Relaxed structures from a DFT study of the reaction RhH(CO)4* → Rh(CO)4* + H* on Rh(111) precovered with 7.9 O per nm²

They can include metastable forms and reference structures, such as a clean host or a free molecule. Learned potentials proposed many of the starting structures, and made any amorphous part.

A slab (O8Rh64), relaxed in rev-vdW-DF2 with the first 32 atoms held:
72
Lattice="10.7803 0 0 -5.3901 9.336 0 0 0 25" pbc="T T F"
Rh 0 1.556 6
Rh 2.695 1.556 6
Rh 5.39 1.556 6
Rh 8.085 1.556 6
Rh -1.347 3.89 6
Rh 1.347 3.89 6
Rh 4.043 3.89 6
Rh 6.738 3.89 6
Rh -2.695 6.224 6
Rh 0 6.224 6
Rh 2.695 6.224 6
Rh 5.39 6.224 6
Rh -4.043 8.558 6
Rh -1.348 8.558 6
Rh 1.348 8.558 6
Rh 4.043 8.558 6
Rh 1.347 0.778 8.2
Rh 4.043 0.778 8.2
Rh 6.738 0.778 8.2
Rh 9.433 0.778 8.2
Rh 0 3.112 8.2
Rh 2.695 3.112 8.2
Rh 5.39 3.112 8.2
Rh 8.085 3.112 8.2
Rh -1.347 5.446 8.2
Rh 1.347 5.446 8.2
Rh 4.043 5.446 8.2
Rh 6.738 5.446 8.2
Rh -2.695 7.78 8.2
Rh 0 7.78 8.2
Rh 2.695 7.78 8.2
Rh 5.39 7.78 8.2
Rh 8.092 0.003 10.344
Rh 1.348 2.335 10.349
Rh 0.008 0.001 10.384
Rh 2.699 0.012 10.362
Rh 5.384 0.005 10.364
Rh -1.345 2.341 10.388
Rh 4.031 2.336 10.391
Rh 6.737 2.343 10.358
Rh -2.693 4.667 10.393
Rh 0.01 4.666 10.366
Rh 2.691 4.655 10.396
Rh 5.382 4.662 10.365
Rh -4.038 6.999 10.39
Rh -1.344 7.003 10.352
Rh 1.349 6.989 10.367
Rh 4.054 6.997 10.359
Rh 8.071 1.508 12.519
Rh 1.329 8.552 12.504
Rh 3.993 8.577 12.518
Rh 5.413 1.485 12.568
Rh -1.387 3.869 12.635
Rh 0.086 6.254 12.586
Rh 2.645 6.289 12.568
Rh 5.352 6.288 12.646
Rh -4.08 8.541 12.632
Rh -1.291 8.622 12.583
Rh -0.087 1.514 12.659
Rh 2.688 1.542 12.7
Rh 6.767 3.831 12.652
Rh 1.325 3.906 12.701
Rh -2.659 6.253 12.7
Rh 4.044 3.898 12.812
O 6.706 5.43 13.826
O -1.211 5.482 13.824
O -2.599 7.886 13.83
O 1.259 0.72 13.86
O 5.49 2.926 13.879
O -0.099 3.073 13.866
O 2.647 3.091 13.911
O 3.932 5.633 13.878
